First-principles data

Calculations on ordered Li2Hf0.75Ti0.25N2 (space group #156) with r2SCAN yield a total magnetic moment per atom of 0.00 μB/atom.
With r2SCAN, we obtain for Ba2O5Ti (space group #19) a total magnetic moment per atom of 0.00 μB/atom.
Calculations on ScTe4 (space group P4/mcc) with r2SCAN+rVV10 yield a total magnetic moment per atom of 0.00 μB/atom.
Calculations on In16PtSb15 (space group #119) with r2SCAN yield a total magnetic moment per atom of 0.00 μB/atom.
Calculations on Sb8ScSe8Ta40 (space group #5) with r2SCAN yield a total magnetic moment per atom of 0.00 μB/atom.
Calculations on Ge3Se4 (space group #12) with r2SCAN+rVV10 yield a total magnetic moment per atom of 0.00 μB/atom.
Calculations on AsGaHf2S2 (space group #115) with r2SCAN yield a total magnetic moment per atom of 0.00 μB/atom.
Calculations on MgPt5Ag2 (space group P4/mmm) with r2SCAN yield a total magnetic moment per atom of 0.00 μB/atom.
With r2SCAN+rVV10, we obtain for In7NaSb7 (space group #156) a total magnetic moment per atom of 0.00 μB/atom.
With HSE06, we obtain for BaKO12SrTi4Y (space group #13) a total magnetic moment per atom of 0.00 μB/atom.
Calculations on MnO5Ti2 (space group #55) with r2SCAN yield a total magnetic moment per atom of 0.00 μB/atom.
With r2SCAN+rVV10, we obtain for Bi2CsHfTa16 (space group #99) a total magnetic moment per atom of 0.00 μB/atom.
Calculations on RhSn3Sr3 (space group #12) with r2SCAN yield a total magnetic moment per atom of 0.00 μB/atom.
Calculations on Al2Se2Te (space group #109) with r2SCAN+rVV10 yield a total magnetic moment per atom of 0.00 μB/atom.
Calculations on Al5Cu2Li3S10 (space group #33) with r2SCAN yield a total magnetic moment per atom of 0.00 μB/atom.
With r2SCAN+rVV10, we obtain for S2Zr (space group #62) a total magnetic moment per atom of 0.00 μB/atom.
With r2SCAN, we obtain for Zn3Rh2TiO8 (space group C2/m) a total magnetic moment per atom of 0.00 μB/atom.
Calculations on O6ScTi8 (space group #164) with r2SCAN (remark: the magnetic order is undecided) yield a total magnetic moment per atom of 0.00 μB/atom.
With r2SCAN, we obtain for BiInO3 (space group I4/m) a total magnetic moment per atom of 0.00 μB/atom.
Calculations on AgTiV5W3 (space group #67) with r2SCAN (remark: the magnetic order is undecided) yield a total magnetic moment per atom of 0.00 μB/atom.
Calculations on N12O4SiTi12 (space group #217) with r2SCAN yield a total magnetic moment per atom of 0.00 μB/atom.
With r2SCAN, we obtain for AlLiO4Si (space group #82) a total magnetic moment per atom of 0.00 μB/atom.
Calculations on La2AlMoO6 (space group P21/c) with r2SCAN+U yield a total magnetic moment per atom of 0.00 μB/atom.
Calculations on TlBO2 (space group R-3c) with r2SCAN yield a total magnetic moment per atom of 0.00 μB/atom.
Calculations on BCoNOSr2 (space group #129) with r2SCAN+rVV10 (remark: the magnetic order is undecided) yield a total magnetic moment per atom of 0.17 μB/atom.
Calculations on TiO2-II (space group Pbcn) with r2SCAN+rVV10 yield a total magnetic moment per atom of 0.00 μB/atom.
With r2SCAN+rVV10, we obtain for C3In2Zr4 (space group #164) a total magnetic moment per atom of 0.00 μB/atom.
Calculations on ordered Ba0.5Ca0.5O (space group #62) with r2SCAN0 yield a total magnetic moment per atom of 0.00 μB/atom.
With r2SCAN, we obtain for BiNb3O10 (space group #2) a total magnetic moment per atom of 0.00 μB/atom.
With r2SCAN+rVV10, we obtain for Tl2ThTe3 (space group P63/mcm) a total magnetic moment per atom of 0.00 μB/atom.
With r2SCAN, we obtain for CsCu3K2P2 (space group #166) a total magnetic moment per atom of 0.00 μB/atom.
Calculations on Ca20PbHgSn6As6Se18 (space group P-3m1) with r2SCAN+rVV10 yield a total magnetic moment per atom of 0.00 μB/atom.